Computed values

crystal; symmetry; method; formation energy from the elements [eV per atom]
monoclinic Cu3NiO(PO4)2; P2_1/c, No. 14; r2SCAN+U; -1.70
orthorhombic Y3RhPt2Zn2Sn; Amm2, No. 38; DFT (r2SCAN); -0.98
orthorhombic intermetallic IrPtSn2; Pmma, No. 51; DFT (r2SCAN); -0.44
rhombohedral ScCu4P2 (scandium copper phosphide); R-3m, No. 166; DFT (r2SCAN); -0.49